First-principles data

We ran GGA-PBEsol on lanthanum diantimonide [Cmcm] (+0.5% biaxial strain in the (001) plane) and found that its lattice parameter a is 4.494 Å, its unit-cell parameter b is 17.30 Å, its c is 4.403 Å, its mass per unit volume is 7.422 g/cm^3, its mean nearest-neighbor separation is 3.159 Å and its minimum first-shell distance around La is 3.226 Å.